Crystal; Space group; System; Theory; Shortest Pd–P separation, defect charge 0 [Å]; off-center displacement of Pd (charge state 0) [Å]; Shortest Pd–P separation, defect charge -2 [Å]; off-center displacement of Pd (charge state -2) [Å]
cubic indium phosphide; F-43m, cubic; palladium atom occupying an indium lattice site; r²SCAN+rVV10; 2.36; 0.07; 2.35; 0.01